Calculated properties

At the vdW-DF-cx level, a neutral Au-on-In antisite in Au2InAl3 [P-4m2] (24-atom cell, from the pure elements) (remark: doubtful: it includes the strain energy of another functional's geometry) shows a formation energy of 0.25 eV.

According to HSE, $\mathrm{V_{Te}}^{0}$ (site 6 of 7) in Ge$_2$Sb$_4$SeTe$_7$ [Pm] (vs. pure elements, 28 atoms/cell) (remark: doubtful: it includes the strain energy of another functional's geometry) has a formation energy of 1.48 eV.